Calculated properties

| crystal | system | functional | remark | pair interaction energy at an interatomic distance of 0.9 Å [eV] | pair interaction energy at an interatomic distance of 1 Å [eV] |
|---|---|---|---|---|---|
| isolated neutral La–Hf atom pair | zero of energy at infinitely separated atoms, lowest electronic state obtained | scalar-relativistic PBE0 | not checked against measurements | 474.6 | 299.9 |